Simulation summary

PBE run on LiMn2F5 (space group P-1) finished: computed smallest direct gap = 2.40 eV
r2SCAN run on ZrAgF6 (space group #2) finished: net magnetic moment μ = 0.00 μB per atom
PBE run on RbZr2F9 (space group P321) finished: net magnetic moment μ = 0.00 μB per atom
r2SCAN run on Li4Sn3O8 (space group C2/m) finished: net magnetic moment μ = 0.00 μB per atom
PBE run on Rb2ZrI6 (space group Fm-3m) finished: computed smallest direct gap = 1.78 eV
r2SCAN+rVV10 run on BaSrTcO4 (space group P4/nmm) finished: ΔEf = -2.66 eV atom⁻¹
the RPA on formation and cohesion (on PBEsol's orbitals) run on Cu2LiGe (space group #225) finished: RPA-calculated E_form = -0.20 eV atom⁻¹, RPA atomization energy per atom = 3.09 eV atom⁻¹
HSE06 run on V2Ni5O10 (space group #12) finished: computed smallest direct gap = 1.86 eV